{"compound": "a-InGaZnO₄ (low density, 5.53 g/cc)", "system": "O atom (bonded to 3 In; 3.11 Å from the defect) at an O vacancy (charge 0; the missing O was bonded to 2 In and 2 Ga; nearest metals Ga at 1.7 Å, In at 1.8 Å, In at 2.4 Å, Ga at 2.5 Å and In at 3.3 Å)", "method": "LAK on r2SCAN geometries", "remark": "such values missed their lab check; a learned potential made the glass", "quadrupole coupling C_Q of ¹⁷O [MHz]": 3.99}